- free-standing monolayer h-BN with a four-atom hole (one N and its three neighbours) whose 6 rim atoms each carry one H, plus one adsorbed Cr atom, transition-state structure for through-plane migration across the sheet: r2SCAN+rVV10 shortest Cr-H distance 2.21 Å